First-principles data

Si (Fd-3m), interstitial H at the 30° Shockley partial, Burgers vector 1/6⟨112⟩, line along ⟨110⟩, glide plane (111), core structure: glide set, with its core atoms paired along the line, one defect per 15.4 Å of line
functional: r2SCAN
remark: not checked against measurements
Fermi level above the bulk VBM at which the defect at the core changes between charge states +1 and 0: 0.43 eV
Fermi level above the bulk VBM at which the defect at the core changes between charge states 0 and -1: 0.66 eV
ε(+1/-1) − E_VBM in the bulk: 0.56 eV

GaAs (F-43m), Mn on Ga's site at the Ga core of the 30° Shockley partial, Burgers vector 1/6⟨112⟩, line along ⟨110⟩, glide plane (111), core structure: glide set, with its core atoms paired along the line, one defect per 16.0 Å of line
functional: r2SCAN
remark: not checked against measurements
ε(0/-1) − E_VBM in the bulk: 0.11 eV

silicon carbide (SiC) (F-43m, #216), carbon vacancy in the carbon core of the Lomer dislocation, Burgers vector 1/2⟨110⟩, line along ⟨110⟩, glide plane (001), core structure: 5/7 ring, one defect per 12.3 Å of line
functional: HSE06 on r2SCAN geometries
remark: not checked against measurements; the crystal between the cell's cores is strongly sheared
ε(+1/0) − E_VBM in the bulk: 1.82 eV

gallium nitride (GaN) (P63mc, #186), lithium interstitial at an a-type edge dislocation threading along [0001], Burgers vector 1/3⟨11-20⟩, line along [0001], glide plane (1-100), core structure: 5/7 ring, one defect per 10.4 Å of line
functional: r2SCAN
remark: not checked against measurements
Fermi level above the bulk VBM at which the defect at the core changes between charge states +1 and 0: 1.18 eV
Fermi level above the bulk VBM at which the defect at the core changes between charge states 0 and -1: 1.73 eV